When the mean line of the regular In atoms inside the amorphous InGaZn4O7 in a stack of amorphous Al₂O₃ film on amorphous InGaZn₄O₇ is calculated with HSE06 ΔSCF (remark: one small model of the interface), the In 3d XPS chemical shift relative to the free InCl₃ molecule (solid referred to the valence band edge of amorphous InGaZn₄O₇, molecule to the vacuum level) is -10.81 eV.